DFT results

With r2SCAN+rVV10 shifted to the HSE06 gap, we obtain for Cs4Y3NpTe8 (space group R-3m) a n⊥c (λ = 589 nm) of 2.83 and a real part of the refractive index for E ∥ c at 589 nm of 2.56.
Calculations on Rh3Cu4 (space group I4/mmm) with r²SCAN yield a n(Rh 4d) per atom summed over filled states of 8.3, an occupied Rh 4d band center relative to the Fermi level of -2.83 eV, a n(Cu 3d) per atom summed over filled states of 9.7 and an occupied Cu 3d band center relative to the Fermi level of -2.75 eV.
With r²SCAN, we obtain for La2YSnC (space group P4/mmm) a PDOS(EF) of lanthanum 5d orbitals per eV per atom of La of 0.68, a PDOS(EF) of lanthanum 4f orbitals per eV per atom of La of 0.072, a PDOS(EF) of yttrium 4d orbitals per eV per atom of Y of 0.65, a PDOS(EF) of tin 5s orbitals per eV per atom of Sn of 0.012, a PDOS(EF) of tin 5p orbitals per eV per atom of Sn of 0.086 and a PDOS(EF) of carbon 2p orbitals per eV per atom of C of 0.11.
Calculations on the 121Sb Mössbauer spectrum of Pd3SbP (space group P21/c) with r²SCAN yield a Sb isomer shift relative to InSb of -0.93 mm/s, an electric quadrupole interaction parameter eQV_zz for antimony of 2.75 mm/s, an EFG tensor eigenvalue Vzz for Sb of -6.27 ×10²¹ V/m² and a η of the EFG at Sb of 0.43.
With r2SCAN+rVV10 shifted to the HSE06 gap, we obtain for MoH2Br8 (space group C2/m) a RI at 589 nm (vibration direction 16° from a) of 1.80, an index of refraction for b-polarized light (589 nm) of 1.54 and a principal refractive index at 589 nm (axis inclined 57° to c) of 2.70.
Calculations on ScPtP (space group P-62m) with r²SCAN yield a wavelength of the reflectance dip of 560 nm and a reflectivity at the dip wavelength of 46 %.
Calculations on Cs4HTeI (space group I4mm) with r2SCAN+rVV10 yield a n(Te 5p) per atom summed over filled states of 5.4, a Te 5p-band center vs. VBM (occupied states) of -0.26 eV, a n(I 5p) per atom summed over filled states of 5.7 and an I 5p-band center vs. VBM (occupied states) of -2.66 eV.
With r2SCAN+rVV10, we obtain for TeSe (space group I4/m) a Drude plasma energy ħΩ_p of 5.99 eV, a Fermi-surface rms average of vF of 10.3 ×10⁵ m/s, a ρ·λ of 15.9 ×10⁻¹⁶ Ω m², a lowest free-carrier plasma energy of 2.24 eV, a max. plasma freq. of 9.88 eV and a resistivity scaling figure of merit ρλ for the best axis of 6.47 ×10⁻¹⁶ Ω m².
With r²SCAN, we obtain for Na2Ta2SeS3 (space group P3m1) an average net Bader charge per Na atom of 0.84 e, an average net Bader charge per Ta atom of 1.58 e, an average net Bader charge per Se atom of -1.11 e and an average net Bader charge per S atom of -1.24 e.
Calculations on AgSn2TeS3 (space group R-3m) with r2SCAN+rVV10 yield an average Bader volume of Ag of 21.4 Å^3, an average Bader volume of Sn of 18.3 Å^3, an average Bader volume of Te of 42.5 Å^3 and an average Bader volume of S of 26.4 Å^3.
With r2SCAN+rVV10, we obtain for NaIn3I8 (space group C2/m) a computed smallest same-k valence-to-conduction gap with SOC of 2.03 eV.
With r²SCAN, we obtain for Cs2PaNp3O12 (space group P-1) a computed lowest direct bandgap of 1.13 eV and a computed SOC-corrected band gap of 0.79 eV.
Calculations on RbZn2(BO3)Cl2 (space group R32) with r²SCAN yield an energy separation ΔE to the next valence band of 0.40 eV.
Calculations on AgCoS2 (space group R3m) with HSE06 yield a computed lowest direct bandgap of 2.12 eV and a computed SOC-corrected band gap of 1.39 eV.
With r²SCAN, we obtain for Ir4Si5 (space group P-4c2) a cohesion energy calculated with SO coupling of 6.08 eV atom⁻¹.
Calculations on Mg2IrSn (space group P63/mmc) with r²SCAN yield a CIE L* of 75, a redness (a*) of 1, a color parameter b* of 8 and a CIELAB chroma C* of 8.